| compound | space group | system | functional | Ir isomer shift δ (vs. Ir metal) [mm/s] |
|---|---|---|---|---|
| IrNi2YB | P4/mmm, #123 | iridium-193 Mössbauer spectra | DFT (r2SCAN) | 0.94 |
| Sc4IrIn3 | P4/mmm | 193Ir Mössbauer spectrum | DFT (r2SCAN) | 1.40 |
| IrNi2Zr | Pmmn, #59 | iridium-193 Mössbauer spectra | DFT (r2SCAN) | 1.35 |
| Au2IrBa5 | C2/c, #15 | iridium-193 Mössbauer spectra | DFT (r2SCAN) | 3.20 |
| IrLa2Sr | R-3m, #166 | iridium-193 Mössbauer spectra | DFT (r2SCAN) | 3.77 |
| IrRu5V6 | P2/m, #10 | iridium-193 Mössbauer spectra | DFT (r2SCAN) | 1.29 |
| IrNi6Fe3 | P21/m, #11 | iridium-193 Mössbauer spectra | DFT (r2SCAN) | 0.93 |
| In8IrY2 | P4/mmm, #123 | iridium-193 Mössbauer spectra | DFT (r2SCAN) | -0.75 |